Within PET-OMat-S+D3(BJ) (machine-learned potential), Al2PAs [I-42d] is found to have a K0 of 81 GPa.
Within PET-OMAD-S (machine-learned potential), cubic K2SiH6 [Fm-3m] is found to have a K0 of 19 GPa.
Within DFT-r2SCAN, calcium oxide (CaO2) [C2/c] is found to have a K0 of 100 GPa.
Within PET-OMat-S (machine-learned potential), La2Rh3Ge [R-3m] is found to have a K0 of 113 GPa.
ZnHg3Se2Te2 [R3m] was studied in PET-OMat-S (machine-learned potential), where its K0 equals 39 GPa.
Within PET-OMAD-S (machine-learned potential), HfVW2 [F-43m] is found to have a K0 of 198 GPa.
Sr2PbSnO [P4/mmm] was studied in DFT (LDA), where its K0 equals 58 GPa.
MgScB4 [Pmma] (2 + 2 superlattice) was studied in PET-MAD-S 1.6 (machine-learned potential), where its K0 equals 143 GPa.